Calculated properties

Within r2SCAN, Nb substituting for Sn (NbSn) in rutile SnO2 (q = +1) (remark: such values missed their lab check, which had only other elements) is found to have an initial-state Sn 3d binding-energy shift from the perfect crystal (mean over 2 atoms 3.2 Å from the defect's centre) of 0.55 eV and an initial-state Sn 3d binding-energy shift from the perfect crystal (mean over 3 atoms 3.7 Å from the defect's centre) of 0.35 eV.